According to r2SCAN meta-GGA, orthorhombic AuScY2(100) surface (Imm2, #44) (3.6 Å film) has a work function Φ of 3.0 eV. At the r2SCAN meta-GGA level, a (110) film of Sc3Ru2Co (about 9 Å thick ({110} on the underlying cubic axes)) shows a work function Φ of 4.0 eV. According to r2SCAN+D3(BJ), an isolated sheet of monoclinic Mo2NbSSe5 (Cm, #8) (2 layers) (remark: doubtful) has a work function Φ of 5.6 eV. According to r2SCAN+D3(BJ)-ATM, cubic CaSnZn(110) surface (F-43m, #216) (4.7 Å film) has a work function Φ of 2.9 eV. According to DFT (PBEsol), cubic CoY2Zn(110) surface (Fm-3m, #225) (4.8 Å film) has a work function Φ of 3.0 eV. According to DFT (PBEsol), the (10-11) surface of Pt3Pd2Zn4 (P-3m1) (10.1 Å film) has a work function Φ of 4.6 eV. According to MVS, orthorhombic Mo2N(100) surface (Pmmn, #59) (7.2 Å film) has a work function Φ of 3.9 eV. Experiment gives Mo2N (phase not stated) a work function of 5.33 eV. At the vdW-DF-cx level, a (110)-oriented slab of PPtRu (about 8 Å thick, with Au for the outermost Pt) shows a work function Φ of 4.9 eV. According to vdW-DF3-opt2, an isolated sheet of triclinic AgF12P2 (P-1, #2) (1 layer) has a work function Φ of 9.7 eV. At the HSE06 hybrid DFT level, tetragonal Al4Cr(110) surface (I4/m, #87) (9.1 Å film) (remark: doubtful) shows a work function Φ of 4.2 eV. At the r2SCAN+rVV10 level, orthorhombic Al2Ca3Si2(010) surface (Immm, #71) (8.9 Å film) shows a work function Φ of 3.4 eV. At the r2SCAN meta-GGA level, trigonal C2HfS2Sc3(11-20) surface (P3m1, #156) (6.8 Å film) shows a work function Φ of 3.1 eV. At the r2SCAN+SOC level, tetragonal PdPt2Ti2(100) surface (P4/mbm, #127) (14.6 Å film) shows a work function Φ of 4.5 eV. At the vdW-DF-C09 level, the (001) surface of Mn6FeCo5 (Immm) (17.8 Å film) shows a work function Φ of 4.7 eV. According to r2SCAN meta-GGA, a (101) film of NiCuIn4 (about 7 Å thick ({111} on the underlying cubic axes)) has a work function Φ of 4.2 eV. According to HSE06 hybrid DFT, orthorhombic LaRhSn2(100) surface (Cmcm, #63) (11.3 Å film) has a work function Φ of 3.7 eV.